Calculated properties

compound & symmetry & theory & result \\
\hline
Zn2MnSnO6 & P-1, No. 2 & r2SCAN+U+rVV10 & D_calc 6.04 g/cm3; energy relative to the most stable decomposition products 56 meV per atom \\
MnFeCo2Al4 & Imm2 & r²SCAN & D_calc 5.66 g/cm3; energy relative to the most stable decomposition products 47 meV per atom; energy of cohesion 4.33 eV/atom; total DOS at the Fermi energy 0.30 per eV per atom \\
Cu2NbO4F & P2_1/c, No. 14 & r²SCAN & D_calc 5.34 g/cm3; energy relative to the most stable decomposition products 32 meV per atom; energy of cohesion 5.21 eV/atom \\
FeRh3PdAl5 & P4mm, No. 99 & r²SCAN & D_calc 7.66 g/cm3; energy of cohesion 5.22 eV/atom; total DOS at the Fermi energy 0.248 per eV per atom \\
BeB2O4 & Cc, No. 9 & r²SCAN & D_calc 3.15 g/cm3; energy relative to the most stable decomposition products 21 meV per atom; energy of cohesion 6.62 eV/atom \\
Cu9Si12CO32F6 & P-1, No. 2 & r2SCAN+U+rVV10 & D_calc 3.64 g/cm3; energy relative to the most stable decomposition products 13 meV per atom \\
AuVSe3 & C2/m & r2SCAN+rVV10 & D_calc 7.09 g/cm3; energy relative to the most stable decomposition products 62 meV per atom; energy of cohesion 3.86 eV/atom; total DOS at the Fermi energy 0.21 per eV per atom \\
Co6RhPt & Pmma, No. 51 & r²SCAN & D_calc 11.45 g/cm3; energy relative to the most stable decomposition products 15 meV per atom; energy of cohesion 4.99 eV/atom; total DOS at the Fermi energy 0.76 per eV per atom \\
NiPtGeO5 & P2_1/c, No. 14 & r2SCAN+U & D_calc 8.37 g/cm3; energy relative to the most stable decomposition products 49 meV per atom \\
NbCuSiSb & Cmcm, No. 63 & r2SCAN+rVV10 & D_calc 7.10 g/cm3; energy relative to the most stable decomposition products 131 meV per atom; energy of cohesion 4.90 eV/atom; total DOS at the Fermi energy 0.34 per eV per atom \\
CuAu2GeP2 & R-3m & r2SCAN+rVV10 & D_calc 8.17 g/cm3; energy relative to the most stable decomposition products 187 meV per atom; energy of cohesion 3.77 eV/atom; total DOS at the Fermi energy 0.17 per eV per atom \\
Ge4Te & Cmcm, No. 63 & r2SCAN+rVV10 & D_calc 5.41 g/cm3; energy relative to the most stable decomposition products 33 meV per atom; energy of cohesion 3.74 eV/atom; total DOS at the Fermi energy 0.08 per eV per atom \\
Cu(OH)Br & Pbca, No. 61 & r2SCAN+rVV10 & D_calc 4.77 g/cm3; energy relative to the most stable decomposition products 13 meV per atom; energy of cohesion 3.45 eV/atom \\
BaWF8 & P-1, No. 2 & r²SCAN & D_calc 5.20 g/cm3; energy relative to the most stable decomposition products -17 meV per atom; energy of cohesion 5.00 eV/atom \\
NiZn2As2Br2 & P-3m1, No. 164 & r2SCAN+rVV10 & D_calc 5.41 g/cm3; energy of cohesion 2.90 eV/atom; total DOS at the Fermi energy 0.229 per eV per atom \\
FeGa4 & I-43d, No. 220 & r²SCAN & D_calc 6.22 g/cm3; energy relative to the most stable decomposition products 64 meV per atom; energy of cohesion 3.22 eV/atom; total DOS at the Fermi energy 0.22 per eV per atom \\
GeSi2N4 & I-42d, No. 122 & r²SCAN & D_calc 4.34 g/cm3; energy relative to the most stable decomposition products 81 meV per atom; energy of cohesion 5.45 eV/atom \\
Mg3SnP2Se2 & Pnma, No. 62 & r2SCAN+rVV10 & D_calc 3.63 g/cm3; energy relative to the most stable decomposition products 82 meV per atom; energy of cohesion 3.53 eV/atom \\
Cu2ZnSnO4 & I-42m & r2SCAN+rVV10 & D_calc 6.69 g/cm3; energy relative to the most stable decomposition products 345 meV per atom; energy of cohesion 4.11 eV/atom; total DOS at the Fermi energy 0.24 per eV per atom \\
Zr3C & P-3m1, No. 164 & r²SCAN & D_calc 6.19 g/cm3; energy relative to the most stable decomposition products 115 meV per atom; energy of cohesion 6.61 eV/atom; total DOS at the Fermi energy 0.61 per eV per atom \\
FeGeF7 & P2_1/m, No. 11 & r2SCAN+U+rVV10 & D_calc 3.72 g/cm3; energy relative to the most stable decomposition products 10 meV per atom \\
CaBi2 & Cmcm, No. 63 & r2SCAN+rVV10 & D_calc 8.29 g/cm3; energy relative to the most stable decomposition products -14 meV per atom; energy of cohesion 3.07 eV/atom; total DOS at the Fermi energy 0.29 per eV per atom \\
Mn4N3 & Pm-3m & r²SCAN & D_calc 6.13 g/cm3; energy relative to the most stable decomposition products 55 meV per atom; energy of cohesion 4.43 eV/atom; total DOS at the Fermi energy 0.36 per eV per atom \\
VRu2B & Cmcm & r²SCAN & D_calc 9.57 g/cm3; energy relative to the most stable decomposition products 89 meV per atom; energy of cohesion 6.23 eV/atom; total DOS at the Fermi energy 0.87 per eV per atom \\